Computed values

When Ba$_{3}$Zn$_{2}$Sn$_{4}$ [C2/m] ((001)-plane biaxial strain: -1%) is calculated with HSE06 hybrid DFT, the mean atomic volume is 32.5 Å³ per atom.

We ran DFT (PBEsol) on Ce$_{2}$AgAuSi$_{2}$ [P3m1] (uniaxially strained by -1.5% along [1-100]) and found that its mean atomic volume is 21.1 Å³ per atom.